* gaseous TePh2, name: diphenyltellurium: PBE0-D3(BJ)//ωB97X-D3(BJ) (remark: not checked against measurements) VIE 7.27 eV, first adiabatic ionization energy 7.16 eV
* F at the Σ3 (112)[1-10] symmetric tilt grain boundary (coherent twin) in bcc W, substituting for W, 2.71 solute atoms per nm²: PBEsol + Landauer transport (remark: the same calculation in r2SCAN missed its lab check on pure metals' clean boundaries; may not be converged) solute-induced increase in specific grain boundary resistance 0.407 fΩ m², RA 1.37 fΩ m², electron reflection coefficient R (mean) 55.8 %, area-normalised Landauer conductance, G/A 0.4069 ×10¹⁵ S/m²
* the reaction Si3H8* → SiH3SiH2SiH2* + H* on Si-terminated NiSi2(111) precovered with 8.7 Cl per nm², 1.15 nm² cell: harmonic transition-state theory on r2SCAN+rVV10//rev-vdW-DF2 (remark: the same calculation in rev-vdW-DF2 missed its lab check on clean surfaces' barriers; the surface itself rearranges; the layer rearranges into a higher form than its reference, and a lower one may exist) log10(k_1/s⁻¹), forward step, T = 200 °C -5.1, log10(k_1/s⁻¹), forward step, T = 300 °C -2.1, log10(k_1/s⁻¹), forward step, T = 400 °C -0.1, log10 of the reverse rate constant in s⁻¹ at 300 °C, per site at unit coverages 5.9, log10(reaction probability per collision from the gas) at 300 °C, site blocking by the layer ignored -15.5
* Ni at the coherent interface of Rh(111) with Ru(0001), one solute atom per 0.75 nm², matched at 1:1 surface cells, rotated by 0°, Ru strained by -0.6% and -0.6%: r2SCAN meta-GGA (remark: this method missed its lab check; an idealized interface, with no sites tried inside the Ru; the host has moments that may be an artifact; the conductor would break within itself first) solute-induced change in the work of separation per solute atom in the Rice-Wang model, solute on the Ru side after fracture (negative = embrittling) 0.55 eV, ΔW_sep per unit area, solute staying with the Ru slab on separation 0.12 J m⁻²
* EtCp adsorbed on Ir(100): rev-vdW-DF2 (remark: this method missed its lab check) energy of formation from CH₄(g) and H₂(g) 3.88 eV
* breaking of the Si-O bond in a cluster model of SiO₂, Si(OH)₂F-OSiH₃, on reaction with H₃PO₄ in the aqueous phase, no explicit water beyond the model, etchant concentration 1 mol·L⁻¹, associative mechanism: DLPNO-CCSD(T)/CBS//B3LYP-D4 plus ωB97M-V/SMD solvation (remark: this method missed its lab check) Δ‡G at 25 °C (greatest increase from the reactants or any preceding local minimum) 67.4 kJ mol⁻¹, log10 of the per-bond transition state theory rate in s⁻¹ at 25 °C in 1 M etchant 1.0
* oxygen vacancy with incorporated sulfur near the interface between amorphous La₂O₃ and the amorphous SiO₂ beneath it, d_int = 1.8 Å (in a-La₂O₃, from interface #1): r2SCAN meta-GGA (remark: one site in one model; one charge is only metastable; the glass itself may hold the carrier; includes a wider rearrangement of the stack; its depth differs with its charge; a broken-symmetry spin state; the same calculation in HSE06 missed its lab check) -1/-2 trap level above the valence band edge of amorphous La₂O₃ 3.81 eV
* anatase TiO2 (I41/amd) with H on 3.12% of the O sites (1.8×10²¹ cm⁻³), periodic array of neutral dopants, at the undoped r2SCAN lattice, no spin-orbit coupling: LAK on r2SCAN geometries (remark: not checked against measurements) calculated bandgap of the undoped material 2.740 eV
* gas-phase dissociative ionization e⁻ + Se(NHMe)(NEtMe) → Se(NEtMe)⁺ + NHMe + 2 e⁻: B2GP-PLYP-D3(BJ)//ωB97X-D3(BJ) (remark: not checked against measurements) 0 K thermochemical threshold energy 9.47 eV
* the aqueous cleavage of the Ge-Ge bond of Ge(GeH3)(OH)2-GeH3 (a cluster model of germanium) by HF, 6 further explicit waters, etchant at 1 mol/L, associative path: r2SCAN-D4/SMD//B3LYP-D4 (remark: this method missed its lab check; in ωB97M-V/SMD it lies below a neighboring minimum, so is no barrier from that side) ΔG(separated reactants → H-transfer TS3) at 25 °C 102.7 kJ mol⁻¹
* intermediate of the gas-phase ligand exchange Ni(acac)2 + AlH(CH3)2 → NiH(acac) + Al(acac)(CH3)2, triplet, with both the old and the new bonds; acac: acetylacetonate: ωB97X-D3(BJ) Ni-O internuclear distance for the bond broken in going from reactants to products 2.03 Å, Mayer bond order (MBO) of the Ni–O bond cleaved during the reaction 0.63, Al-H internuclear distance for the bond broken in going from reactants to products 1.71 Å, Mayer bond order (MBO) of the Al–H bond cleaved during the reaction 0.56, d(Ni–H) for the bond formed by the reaction 1.73 Å, Mayer bond order (MBO) of the Ni–H bond created during the reaction 0.42
* HfZrO₄ in #7, Ga-on-Hf substitution neighboring a F-on-O substitution, polar orthorhombic phase, Hf and Zr in alternate (001) planes, charge -1, spin 1/2, on the O site with 2 Hf and 1 Zr at a mean 2.11 Å, about C1 symmetry, nucleus: Zr with 7 O at 2.01 to 2.30 Å, 3.45 Å from the atom with the most spin: DD-PBE0 on HSE06 geometries (remark: this charge is never the stable one; the sign means little, as η is near 1) e²qQ/h (⁹¹Zr) 25.5 MHz
* 4H-SiC, vacancy on the Si sublattice, 4H, Si(h) site, q = +2: r2SCAN + T-matrix (remark: not checked against measurements; the defect's scattering is probably a little low; a charged defect's resonance can depend on the cell's size; the change in the bonds probably reaches beyond the atoms calculated; a lower structure may have been missed; this charge state may not be the stable one; sensitive to a small gap between the defect's levels) frequency of the lowest phonon-scattering resonance, sharp or broad, determined from scattering phase shifts 12 THz
* reaction Ru(cymene)(tmm)* → Ru(cyclo[C(CH(CH3)2)CHCHC(CH2)CHCH])(tmm)* + H* on Ru(0001) precovered with 7.5 CO per nm², 1.59 nm² cell, cymene: p-cymene, tmm: trimethylenemethane: harmonic transition-state theory on rev-vdW-DF2 (remark: this method missed its lab check on clean surfaces' barriers; any barrier to entering the layer is left out; may be too fast, as any rise to the separated fragments isn't counted) log10(reaction probability per collision from the gas) at 300 °C, site blocking by the layer ignored 0.0
* Zn adatom on Au(111): r2SCAN+rVV10 d_min(adatom–Au) at the saddle point of the lowest-energy hopping path 2.47 Å, perpendicular height at the transition state for the most favourable hop, referenced to the clean surface's highest atom 1.81 Å, q_Bader at the saddle point of the easiest hop 0.44 e, adatom spin moment magnitude (Hirshfeld) at the lowest-barrier hopping saddle point 0.00 μ_B
* OH- and H-passivated Si(100)-2×1 (one of each per dimer, OH lining one side of the row and H the other), surface Si atom (bonded to 3 Si, and to F of the adsorbate; 2.9 Å below the adsorbate-free surface's top heavy atom) beside reacted SF4 (split into F2S (with no bond to the surface) and 2 × F (on Si)), coverage 0.85 × 10¹⁴ cm⁻²: r2SCAN ΔSCF on r2SCAN+rVV10 geometries (remark: its lab check passed, but had no case like this; the surface is metastable, as it has a lower form; other products may be lower) Si 2p3/2 binding energy (referenced to the vacuum level of the adsorbate-free surface, calibrated to one measured line) 104.59 eV, E_B(Si 2p3/2) − E_B(substrate Si 2p3/2) 1.02 eV, Si 2p3/2 BE shift from the substrate line (initial-state part only) 0.66 eV, screening component of the substrate-referenced silicon 2p3/2 binding-energy shift 0.36 eV